Calculated properties

Crystal & Space group & Method & Remark & Result & experiment \\
\hline
2-MnP4 & P-1 & rev-vdW-DF2 & - & calculated E$_g$ 0.50 eV & MnP4 (monoclinic 8-layer (8L), C2/c): band gap = 0.28 eV (single crystal, thermal gap, twice the resistivity activation energy, resistivity vs temperature) \\
V$_4$GaGeC$_2$ & No. 187 & rSCAN & doubtful: it includes the strain energy of another functional's geometry & formation energy -0.59 eV/atom & - \\
Ca$_2$PdInN & No. 123 & LDA & - & volume 18.6 Å³/atom & - \\
LaAl$_2$LuO$_6$ & No. 156 & PBEsol & - & lowest optical-branch frequency at the BZ center (negative for an imaginary mode) 53.03 1/cm; orientationally averaged electronic relative permittivity ε$_r$,∞ 4.400; zero-frequency electronic refractive index (directional average) 2.098; signed birefringence (n$_ε$ − n$_ω$) -0.097 & - \\